Simulation summary

AsLaO$_{3}$ (R3m) / r2SCANh / calculated smallest direct gap 5.376 eV
1T-SnSe2 (P-3m1), +1.5% shear strain between [11-20] and [1-100] / r2SCAN+D3(BJ) (remark: without LO-TO splitting) / top optical phonon 251 cm-1
KMg$_{4}$Sr (F$\bar{4}$3m) / WC (remark: doubtful) / density of states within about 0.2 eV of the Fermi level 0.753 states/eV per atom
Cs$_{2}$FNbO$_{3}$ (I4mm) / r2SCAN+D3(BJ)-ATM / calculated smallest direct gap 2.844 eV
PtSe (R3m), +1% biaxial strain in the (0001) plane / r2SCAN meta-GGA / strain normal to the (0001) plane -1.003 %
RuIrGa2 (P4/mmm) / GGA-PBEsol / resistivity times mean free path, ρλ (mean over directions) 10.46 10⁻¹⁶ Ω m² / resistivity times mean free path, ρλ (in the basal plane) 10.46 10⁻¹⁶ Ω m² / resistivity times mean free path, ρλ (along c) 10.48 10⁻¹⁶ Ω m² / Poisson's ratio (Hill average) 0.310 / longitudinal speed of sound in a polycrystal 5.315 km/s / transverse speed of sound in a polycrystal 2.788 km/s
Al3GaSnAs2Se (Cm) / PET-MAD-S 1.6 (machine-learned potential) / transverse speed of sound in a polycrystal 2.822 km/s / elastic Debye temperature 320.3 K
Al$_{4}$Ir$_{2}$Ti (R$\bar{3}$m) / PET-OMAD-S (machine-learned potential) / energy of formation -0.77 eV/atom